DFT results

formula  system  theory  remark  result
free-standing (101) slab of polar orthorhombic (Pca21) Hf0.5Zr0.5O2 with 8 cation layers  polar axis c, Hf and Zr in alternate planes, at +3% biaxial strain, with 1 × (OH⁻ added on the positive face and H⁺ added on the negative face) per 39 Å² cell  one-shot HSE06 on r2SCAN+rVV10 orbitals and geometries  not checked against measurements; includes the effect of the field from its faces' net charge; the bare film is only metastable  reaction energy ΔE per +/− charge pair deposited on the surfaces of the adsorbate-free slab, with H2O as reactant (negative if downhill) -2.188 eV
free-standing (010) slab of polar orthorhombic (Pca21) ZrO2 with 6 cation layers  polar axis c, with 1 NH3 taken up on each face per 27 Å² cell  r2SCAN+rVV10  not checked against measurements; the bare film is only metastable  ΔE_ads per NH3 vs. the bare slab (exothermic if negative) -1.590 eV